Simulation summary

Compound; Case; Functional; Remark; Shortest bond from adsorbate I to surface Ni [Å]; Shortest bond from adsorbate Si to surface Ni [Å]; Shortest bond from adsorbate H to surface Ni [Å]; Longest I-Si bond length within the adsorbate [Å]; Longest Si-H bond length within the adsorbate [Å]
SiH2I2 adsorbed on Ni-terminated δ-Ni2Si(100) (axes b < a < c) precovered with 2.9 PF3 per nm²; 1.05 nm² cell; rev-vdW-DF2; "the layer rearranges into a higher form than its reference, and a lower one may exist; a pose with a barely broken bond is lower; an adsorbate has partly split; an adsorbed state may be short-lived; it may split as it lands"; 2.57; 2.22; 1.57; 3.04; 1.73